tetragonal Rb5LiO2Te (P4/mmm), lithium-site magnesium by r2SCAN+rVV10 with HSE06 band edges => emission linewidth at 300 K for hole capture by the 0 charge state 0.39 eV
spinel Y2MgS4, magnesium-site nickel by r2SCAN with HSE06 band edges => PL band width W(300 K) for electron capture by the +1 state 0.42 eV